DFT results

rev-vdW-DF2 gives the Al(CH3)2I/Mo(111) adsorption system (remark: this method missed its lab check; some starts fell apart, so it may be short-lived) an adsorption energy, with more negative values meaning stronger binding of -3.52 eV and a formation energy ΔEf with respect to solid aluminum and gaseous CH4, HI and H2 of -3.25 eV.

rev-vdW-DF2 gives atomic F adsorbed on bare CoSi2(111), ending in a Si-Co-Si trilayer (coverage 0.91 per nm²) (remark: not checked against measurements) an Ead (negative values indicate attraction to the surface) of -5.03 eV and a ΔE_ads relative to ½ F2(g) of -3.85 eV.

rev-vdW-DF2 gives Rh(acac)3 adsorbed on bare Cu(111) (coverage 0.67 per nm², intact) (remark: the same calculation in r2SCAN+rVV10 missed its lab check) an Ead (negative values indicate attraction to the surface) of -0.58 eV.

HSE06-D3//r2SCAN+rVV10 gives MeNH2 adsorbed on fluorinated monoclinic HfO2(-111), with 18.3 F per nm² (coverage 0.76 per nm², intact) (remark: not checked against measurements; the surface is metastable, as it has a lower form; a bond of the surface opens) an Ead (negative values indicate attraction to the surface) of -1.63 eV.

rev-vdW-DF2//r2SCAN+rVV10 predicts that ZrCp(NMe2)3 adsorbed on Si0.5Ge0.5(100)-(2×1), with one Cl on each dimer atom (coverage 0.82 per nm², intact) (remark: not checked against measurements; the gap nearly closes, so it's sensitive to the cell and method; one random arrangement of the alloy) has an Ead (negative values indicate attraction to the surface) of -0.57 eV.

r2SCAN+rVV10 predicts that SiCl4 adsorbate on the (101) surface of α-cristobalite SiO2 bearing 2.4 Me3SiO– and 2.4 OH groups per nm² (coverage 0.61 per nm², intact) (remark: not checked against measurements; distant slab atoms move, so it may depend on the cell's size; one of several forms of this termination) has an Ead (negative values indicate attraction to the surface) of -0.37 eV.

r2SCAN+rVV10 predicts that adsorbed NO on a hydroxylated wurtzite ZnO(10-10) slab with 3.0 terminal OH, 3.0 bridging OH and 3.0 H2O per square nanometre (coverage 0.75 per nm², intact) (remark: not checked against measurements) has an Ead (negative values indicate attraction to the surface) of -0.25 eV.

r2SCAN+rVV10//rev-vdW-DF2 gives SiCl4 adsorbed on the silicon-terminated (112) face of tetragonal MoSi2 already covered with 7.3 nitrogen atoms per square nanometer (1.24 nm² cell) (remark: the same calculation in rev-vdW-DF2 missed its lab check on clean surfaces; the surface itself rearranges; the layer has a lower arrangement that the search missed; may include a further rebuilding of the surface) an adsorption energy, with more negative values meaning stronger binding of -0.56 eV and a ΔΔE_ads vs. clean surface (positive = weaker binding) of -0.14 eV.

vdW-DF2 predicts that BH3 adsorbed on bare Ir(111) (coverage 0.98 per nm², intact) (remark: the same calculation in r2SCAN+rVV10 missed its lab check; counts from the monomer, though the vapour can be largely dimers; at best metastable, as a reacted form is lower in r2SCAN+rVV10) has an Ead (negative values indicate attraction to the surface) of -1.38 eV.

r2SCAN+rVV10 predicts that Mo(CO)6 on clean Ta-terminated θ-TaN(0001) (coverage 1.12 per nm², intact) (remark: this method missed its lab check; the program warned about an electronic state; partly dissociated, with a bond stretched by over 18%; the surface is metastable, as it has a lower form; at best metastable, as a reacted form is lower in r2SCAN+rVV10) has an Ead (negative values indicate attraction to the surface) of -8.37 eV.

RPA@PBEsol//r2SCAN+rVV10 gives Hf(NMe2)4 adsorbed on bare anatase TiO2(101) (coverage 0.52 per nm², intact) (remark: not checked against measurements; partly dissociated, with a bond stretched by over 18%) an Ead (negative values indicate attraction to the surface) of -3.31 eV.

r2SCAN+rVV10 gives Ta(NMe2)5 adsorbed on fluorinated α-Al2O3(0001), with 15.3 bridging F per nm² (coverage 0.73 per nm², intact) (remark: not checked against measurements) an Ead (negative values indicate attraction to the surface) of -0.64 eV.